Calculated properties

Compound & Space group & System & Functional & Remark & Result \\
\hline
LuRhSn & P-62m & r2SCAN structure & LAK & - & ρ₀λ product along a (constant mean free path approximation) 20.7 ×10⁻¹⁶ Ω m²; resistivity–mean free path product for transport along c, constant-λ approximation 13.3 ×10⁻¹⁶ Ω m²; resistivity times electron mean free path (same λ for all states, from the directional mean of the conductivity) 17.5 ×10⁻¹⁶ Ω m² \\
rutile TiO2 with 1 Zn for Ti and 2 Ta for Ti in 8 formula units & - & lowest arrangement found, stress-free, space group Imm2, the ideal rutile cell's axes a ≤ b & r2SCAN+rVV10 & not checked against measurements; functionals disagree on whether it's polar; the cell is polar, so this may be a frozen ferroelectric's response; undoped rutile TiO2 comes out much too soft; includes local shifts around the defects & P_ion (formal charges) 4.2 μC/cm² \\
polar o-phase (Pca21) Hf₀.₅Zr₀.₅O₂ (001) film with 6 layers of metal ions and vacuum on both sides & - & polar axis c, Hf and Zr in alternate planes, with 2 × (OH⁻ added on the positive face and H⁺ added on the negative face) per 26 Å² cell, faces named by its polarization as cut & r2SCAN+rVV10 & not checked against measurements; the film left that phase as it relaxed, and what it became depends on the search & half the slab's total excess 2D stress along the 5.04 Å lattice vector (tensile positive) -1.80 N/m; excess stress per surface transverse to the 5.04 Å cell edge (positive values tensile) 1.94 N/m; excess shear stress per face along the 5.04 Å cell edge (absolute value) 0.38 N/m \\
gas-phase reaction Hf(tBu)(NMe2)3 → Hf(NMe2)3 + tBu & - & - & a collision-limit estimate on r2SCAN-D4//PBE0-D3(BJ) & not checked against measurements & upper-limit estimate of log10(k_∞ / s⁻¹) at T = 200 °C -6.8; upper-limit estimate of log10(k_∞ / s⁻¹) at T = 300 °C -2.1; upper-limit estimate of log10(k_∞ / s⁻¹) at T = 400 °C 1.3 \\
aqueous-phase scission of the silicon–tin bond in SiF₃-SnH₃ (a molecular model for SiGeSn) by HF & - & 3 extra explicit H2O, [etchant] = 1 M, associative pathway & B3LYP-D4/C-PCM & this method missed its lab check & free energy rise between the two structures that determine the ωB97M-V barrier (25 °C) 77.7 kJ mol⁻¹ \\
CF₃C(O)CC(O)CF(O)O* dissociation into CF₃C(O)CCO* and OCFO* on Cu(111) & - & - & harmonic transition-state theory on RPBE//rev-vdW-DF2 & - & base-10 logarithm of the forward reaction rate constant in s⁻¹ at 200 °C 10.2; base-10 logarithm of the forward reaction rate constant in s⁻¹ at 300 °C 10.8; base-10 logarithm of the forward reaction rate constant in s⁻¹ at 400 °C 11.2; log10 of the backward rate constant in site⁻¹ s⁻¹ at 300 °C and unit coverages -10.2 \\
amorphous 1:1:2 indium-gallium-zinc oxide & - & O atom (bonded to 1 Ga and 3 Zn at 1.86 to 2.09 Å), undefected host, quenched structure no. 6 & LAK on r2SCAN geometries & such values missed their lab check; a learned potential made the glass & ¹⁷O QCC (C_Q) -1.50 MHz \\
oxidation by aqueous ClO⁻ of the Si–H bond in silicon modeled as a SiH(SiH₃)₂–H cluster & - & 3 additional explicit water molecules, 1 M etchant, single-step oxidation, alternative to the lowest pathway found & PBE0-D3(BJ)/SMD//B3LYP-D4 & this method missed its lab check & activation free energy at 25 °C (largest rise from the reactants or any earlier minimum) 79.0 kJ mol⁻¹ \\